{"compound": "splitting of surface-bound NO into adsorbed nitrogen and oxygen atoms on Al-terminated NiAl(100)", "method": "rev-vdW-DF2", "N-O distance in the transition state (breaking bond) [Å]": 1.77, "magnitude of the transition state's imaginary frequency (rigid slab) [cm-1]": 400, "net Bader charge on the adsorbate in the transition state [e]": -2.62, "zero-point correction to the forward barrier [eV]": -0.03}